We ran PBEsol at r2SCAN's lattice on Mg on Si's site next to N on O's site in alpha-quartz SiO2 (P3221) (charge +2, C1 symmetry) and found that its length of the shortest N–O bond at the defect center is 1.292 Å.

We ran r2SCAN on an O atom (bonded to 1 In, 1 Ga and 2 Zn; 3.14 Å from the defect) at an O vacancy holding two H (charge +2; as one H on metal and a hydroxyl; the missing O was bonded to 2 In, 1 Ga and 1 Zn; nearest metals Ga at 1.9 Å, Zn at 2.1 Å, In at 2.3 Å, In at 2.5 Å and Zn at 3.3 Å) in amorphous InGaZnO₄ quenched at 3 K/ps (remark: not checked against measurements; a learned potential made the glass; without the cell's charged background, about 0.2 eV higher per unit of positive charge; with the core hole its sign may differ) and found that its initial-state O 1s core-level binding energy shift relative to the O average in the defect-free film is 0.46 eV and its initial-state ΔBE(O 1s) vs. the same atom without the defect is 0.47 eV.